Computed values

AlMo₆Si (P4/mmm), same cell size and shape as Fe₆AlSi
functional: GGA-PBEsol
density of states within about 0.2 eV of the Fermi level: 0.645 states/eV per atom
elastic constant C11: 604.8 GPa
elastic constant C12: 643.3 GPa
elastic constant C13: 642.2 GPa
elastic constant C33: 605.3 GPa
elastic constant C44: 143.7 GPa

V₂MoN (P4/nmm)
functional: HSE
density of states within about 0.2 eV of the Fermi level: 0.356 states/eV per atom
shear modulus (Hill average): 119.7 GPa
Young's modulus (Hill average): 314.9 GPa
elastic constant C11: 521.0 GPa
elastic constant C12: 173.0 GPa
elastic constant C13: 179.6 GPa

Ta₅Sc (Cm), P = 1 GPa
functional: DFT-LDA
density of states within about 0.2 eV of the Fermi level: 1.105 states/eV per atom

cubic perovskite NbBaO₃, P = 6 GPa
functional: vdW-DF-cx
density of states within about 0.2 eV of the Fermi level: 0.236 states/eV per atom